DFT results

Se substituting for Te (SeTe) in a sheet of WTe₂ (Se doping level: 4.17%) was studied in DFT (r2SCAN), where its IP equals 4.89 eV.
Within hybrid DFT (HSE06), the Mg₂CdZnO₄ (010) surface [Cm] (film thickness 5.0 Å) is found to have an IP of 6.43 eV.
Within HISS, the KScTi₂O₆ (001) surface [C2/c] (film thickness 11.7 Å) is found to have an IP of 7.61 eV.
the InAl₂NP₂ (100) surface [Imm2] (film thickness 9.4 Å) was studied in DFT (r2SCAN), where its IP equals 5.70 eV.
Within DFT (PBEsol), the (010) surface of CuSnSbSe3 [P21/m] (4.0 Å film) is found to have an IP of 4.97 eV.
the MgBiO₃ (112̄0) surface [R3̄] (film thickness 11.1 Å) was studied in HISS+SOC, where its IP equals 7.04 eV.
Within r2SCAN+D3(BJ), a sheet of C2N2H5Cl [Cmc21] (3 layers) (remark: doubtful) is found to have an IP of 7.57 eV.
The (110) surface of LiPF6 [Fm-3m] (12.9 Å film) was studied in EV93, where its IP equals 8.79 eV.
A sheet of Hf3Ti2S4Se6 [Cm] (2 layers) was studied in rVV10, where its IP equals 5.64 eV.
the FrLiZnPo₂ (100) surface [I4̄m2] (film thickness 4.6 Å) was studied in HISS, where its IP equals 5.14 eV.
Within PBEsol+D3, the Cs₂SrSn₂Se₄ (010) surface [C2/m] (film thickness 6.3 Å) (remark: doubtful: the cells may differ in a second way, such as a distortion that only some of them made, so their differences needn't come from the stated change) is found to have an IP of 4.29 eV.
the distorted perovskite SrHfS₃ (100) surface (film thickness 3.5 Å) was studied in hybrid DFT (HSE06), where its IP equals 5.69 eV.
the In₅N₃P₂ (112̄0) surface [R3m] (film thickness 5.6 Å) was studied in r2SCAN+D3(BJ)-ATM, where its IP equals 5.19 eV.
Within HISS, a two-dimensional (2D) nanosheet of PbCdSn₂S₄ [Pm] (2-layer-thick film) (remark: doubtful) is found to have an IP of 2.93 eV.
Within hybrid DFT (HSE06), the (010) surface of Al2Te3 [Cc] (6.3 Å film) is found to have an IP of 5.72 eV.
Within HISS, a two-dimensional (2D) nanosheet of VNICl₃ is found to have an IP of 7.87 eV.